Computed values

crystal  symmetry  case  method  remark  result
bare Cu(111) surface  -  intact adsorbed NF2, 1.14 nm⁻² coverage  r²SCAN on r²SCAN+rVV10 geometries  -  surface work function in the presence of the adsorbate 5.22 eV
Ti(C2H5)CpCl2 adsorbed on Al-terminated γ-TiAl(110)  -  -  RPBE//rev-vdW-DF2  the same calculation in rev-vdW-DF2 missed its lab check  formation energy referenced to solid Ti and gas-phase CH4, HCl and H2 5.28 eV
ionizing collision of an electron with a free FeO(OH)2 molecule producing Fe(OH)2 + O⁺ + 2e  -  -  PBE0-D3(BJ)//ωB97X-D3(BJ)  not checked against measurements; the double hybrid and the other functionals disagree  0 K thermochemical limit for the reaction 16.59 eV
α-cristobalite SiO2(101) at a surface fluorine coverage of 4.9 nm⁻²  -  Si atom (bonded to N and 3 C) of intact adsorbed SiMe3(NMe2), 0.61 nm⁻² coverage  r²SCAN+rVV10  -  bonded Si–N distance 1.85 angstrom; smallest bonded Si–C distance 1.86 angstrom; Si-C bond length (max) 1.87 angstrom; height z (z = 0 at the top heavy atom of the adsorbate-free surface) 1.9 angstrom
amorphous MoO3 with 4.1 × 10¹⁴ OH/cm² (model of Mo native oxide)  -  reaction O-H* + MoO2Cl2 → O-MoO2Cl* + HCl at a full inhibitor layer of butylphosphonic acid (bound by BuPO3H2 + OH* → PC4H10O3* + H2O; 3.4 per nm²), less one molecule per cell,, 10 Pa gas pressure, 1.46 nm² cell  transition-state theory on ωB97M-V//r²SCAN+rVV10  not checked against measurements; from a constrained structure, not a true saddle; one patch of a glass that a learned potential made; the products lie above the transition state; the reference layer relaxed to a lower form; with estimated vibrations  activation energy for reaction out of the adsorbed state from the Arrhenius equation at 400 °C 0.78 eV; log10(k/s⁻¹) from the adsorbed state at 400 °C 7.4; lg of the reactive collision probability at the surface at 400 °C -5.3
adsorbate-free Y2O3(111) (bixbyite)  -  reaction Y* + 3 HCl(g) + 2 CO(g) → Y vacancy holding 3 H + YCl3(CO)2(g) at a top Y atom (originally bonded to 5 O), surface area of 1.94 nm² per cell  ωB97M-V//r²SCAN+rVV10  not checked against measurements  overall reaction energy per atom removed -1.18 eV
the gas-phase dissociative ionization e⁻ + NiF3 → NiF2⁺ + F + 2 e⁻  -  -  r²SCAN-D4//ωB97X-D3(BJ)  not checked against measurements  0 K thermochemical limit for the reaction 14.18 eV
ion-pair production in the gas phase (e + WHF5 → WHF4⁺ + F⁻ + e)  -  -  r²SCAN-D4//ωB97X-D3(BJ)  not checked against measurements  0 K thermochemical limit for the reaction 10.07 eV
SiHCl* → SiH* + Cl* on the Si-terminated tetragonal MoSi2(112) surface  -  -  rev-vdW-DF2  -  transition-state Si–Cl bond length for the bond being broken 2.28 angstrom; absolute value of the transition-state imaginary frequency, frozen slab 60 cm^-1; net atomic Bader charges summed over the adsorbate in the transition state -0.25 e; ZPE correction to Ea,fwd -0.02 eV
amorphous HfO2 with 6.7×10¹⁴ OH/cm²  -  reaction [C4H9S]* + MoCl5 → Cl* + [C4H9S]MoCl4 at a full inhibitor layer of butanethiol (bound by BuSH + OH* → C4H9S* + H2O; 3.3 per nm²), A = 1.19 nm² per cell  HSE06-D3(BJ)//r²SCAN+rVV10  not checked against measurements; an unconfirmed saddle; one patch of a glass that a learned potential made  apparent barrier (transition state vs. separated reactants) -1.31 eV; barrier height measured from the adsorbed state 0.42 eV
scandium monosilicide (ScSi)  Cmcm, no. 63  O interstitial (O_i)  PBEsol  not checked against measurements  ΔEf relative to the most stable O site (Sc-rich limit set by E_f = 0 for a native defect) 1.09 eV; ΔEf relative to the most stable O site (Si-rich limit set by E_f = 0 for a native defect) 0.00 eV; formation energy relative to the most stable O site, at the midpoint of the chemical potential range 0.00 eV
Si–N bond cleavage in Si(NH2)3-NH2 (silicon nitride cluster model) via acid hydrolysis with aqueous H3O⁺  -  associative pathway, 3 additional explicit waters, etchant concentration 1 mol/L  ωB97M-V/SMD//B3LYP-D4  this method missed its lab check  electronic energy of the reactant complex relative to the isolated reactants -93.2 kJ/mol; electronic energy of the Si–O bond-forming first transition state with respect to the separated reactants -79.6 kJ/mol; electronic energy of intermediate 1 (adduct) referenced to the infinitely separated reactants -101.2 kJ/mol; TS2 electronic energy (3 × H transfer, vs. free reactants) -84.8 kJ/mol; Eel(INT2, adduct) − Eel(separated reactants) -176.2 kJ/mol; relative electronic energy of TS3 (Si-N scission, separated reactants set to zero) -120.0 kJ/mol
zinc and titanium co-doped GaN, rocksalt phase, at 4.17% and 4.17% of the cation sites, respectively  -  fully relaxed, single Ga44Zn2Ti2N48 SQS  r²SCAN+rVV10  not checked against measurements  unit-cell dimension a 4.218 angstrom
amorphous WO3 surface bearing 4.1 OH groups per square nanometer, a model of the native oxide on W metal  -  reaction O-H* + RuCpEt(CO)2 → O-Ru(C5H5)(CO)2* + C2H6 (RuCpEt(CO)2 = dicarbonyl(cyclopentadienyl)(ethyl)ruthenium), 10 Pa gas pressure, 1.46 nm² cell  transition-state theory on optB88-vdW//r²SCAN+rVV10  not checked against measurements; one patch of a glass that a learned potential made  Ea for desorption of the gaseous product (Arrhenius, 250 °C) 0.28 eV; log10 k in s⁻¹ for the product desorption step at 250 °C 11.1
SrTiO3(001) (tetragonal phase, TiO2 termination, no adsorbates)  -  etch step CF4(g) → CF2 (on 1 O) + 2 F (each on 1 Ti) (CF4 breaking its C-F bond), surface area of 1.21 nm² per cell  rev-vdW-DF2//r²SCAN+rVV10  not checked against measurements  reactant adsorption energy before reaction (negative means binding) -0.22 eV; product energy with respect to the separated reactants -1.93 eV
BHF(a) → BF(a) + H(a) on the Mo(111) facet  -  -  RPBE//rev-vdW-DF2  not checked against measurements  reaction energy for separately adsorbed reactants and products -0.22 eV